Calculated properties

According to r2SCAN, the (110) surface of Pd4SiP (space group I41/amd) (6.0 Å film) has a mean nearest-neighbour distance of 2.417 Å, a slab thickness between the outermost nuclei of 3.977 Å and a min. internuclear distance of 2.386 Å.
According to r2SCAN, the (10-11) surface of Rh3W (space group P63/mmc) (9.6 Å film) has a mean nearest-neighbour distance of 2.569 Å, a slab thickness between the outermost nuclei of 8.862 Å and a min. internuclear distance of 2.442 Å.
At the r2SCAN level, the (11-20) surface of Hf2NiPtSi2 (space group R3m) (4.2 Å film) shows a mean nearest-neighbour distance of 2.417 Å, a slab thickness between the outermost nuclei of 2.188 Å and a min. internuclear distance of 2.331 Å.
According to r2SCAN, the (10-10) surface of GeTiZr (space group P-62m) (12.2 Å film) has a mean nearest-neighbour distance of 2.677 Å, a slab thickness between the outermost nuclei of 10.77 Å and a min. internuclear distance of 2.575 Å.
According to r2SCAN, the (001) surface of MnMo2V6 (space group C2/m) (6.3 Å film) has a mean nearest-neighbour distance of 2.397 Å, a slab thickness between the outermost nuclei of 5.309 Å and a min. internuclear distance of 2.329 Å.
According to r2SCAN, the (100) surface of RhPt2Zn (space group I4/mmm) (5.8 Å film) has a mean nearest-neighbour distance of 2.667 Å, a slab thickness between the outermost nuclei of 3.944 Å and a min. internuclear distance of 2.644 Å.
According to r2SCAN, the (100) surface of GeLaTa (space group P4/nmm) (10.1 Å film) has a mean nearest-neighbour distance of 2.819 Å, a slab thickness between the outermost nuclei of 8.525 Å and a min. internuclear distance of 2.633 Å.
At the r2SCAN level, the (110) surface of Ca5AuZn4 (space group P4/mmm) (10.2 Å film) shows a mean nearest-neighbour distance of 3.003 Å, a slab thickness between the outermost nuclei of 8.100 Å and a min. internuclear distance of 2.962 Å.
According to PBEsol, a (110) surface slab of PdTe4Y5 (about 13 Å thick (on the ordered crystal's own axes), with S for the outermost Te) has a mean nearest-neighbour distance of 2.770 Å, a thickness between the outermost atoms of 11.47 Å and a substituent–host NN distance in the slab of 2.680 Å.
According to HSE06, the (11-20) surface of As2CoO6 (space group P-31m) (9.6 Å film) (remark: not the ground state) has a mean nearest-neighbour distance of 1.795 Å, a slab thickness between the outermost nuclei of 9.150 Å and a min. internuclear distance of 1.681 Å.
At the PBEsol level, a (110) surface slab of Fe2Pt3V (about 8 Å thick ({110} on the underlying tetragonal axes), with Mn for the outermost Fe) (remark: doubtful) shows a mean nearest-neighbour distance of 2.641 Å, a thickness between the outermost atoms of 5.952 Å and a substituent–host NN distance in the slab of 2.670 Å.
At the r2SCAN level, the (11-20) surface of tin monocarbide (SnC) (space group R-3m) (7.1 Å film) shows a mean nearest-neighbour distance of 1.812 Å, a slab thickness between the outermost nuclei of 5.791 Å and a min. internuclear distance of 1.297 Å.
At the r2SCAN level, the (010) surface of Ni5In3Sn2 (space group Cmcm) (12.7 Å film) shows a mean nearest-neighbour distance of 2.581 Å, a slab thickness between the outermost nuclei of 11.48 Å and a min. internuclear distance of 2.509 Å.
At the PBEsol level, the (101) surface of Ga2InSn (space group P4/nmm) (12.3 Å film) shows a mean nearest-neighbour distance of 2.908 Å, a slab thickness between the outermost nuclei of 11.50 Å and a min. internuclear distance of 2.815 Å.
At the r2SCAN level, the (010) surface of Hf2N6ScZr3 (space group C2/m) (9.6 Å film) shows a mean nearest-neighbour distance of 2.186 Å, a slab thickness between the outermost nuclei of 7.888 Å and a min. internuclear distance of 2.126 Å.
At the r2SCAN level, the (100) surface of Hf2Co2In (space group P4/mbm) (10.6 Å film) shows a mean nearest-neighbour distance of 2.594 Å, a slab thickness between the outermost nuclei of 9.228 Å and a min. internuclear distance of 2.475 Å.